Calculated properties

Compound & Case & Method & Remark & Smallest-magnitude principal value of the ⁶⁹Ga hyperfine tensor [MHz] & Intermediate-magnitude principal value of the ⁶⁹Ga hyperfine tensor [MHz] & Largest-magnitude principal value of the ⁶⁹Ga hyperfine tensor [MHz] \\
\hline
hexagonal GaN & Be–P complex (Be_{Ga}–P_{N}), charge 0, spin 1/2, about Cs symmetry, nucleus: Ga with 3 N at 1.92 to 1.93 Å and 1 P at 2.25 Å, 2.25 Å from the atom with the most spin & DFT-HSE06 & the isotropic part lacks core polarization & -33.2 & -45.7 & -46.1 \\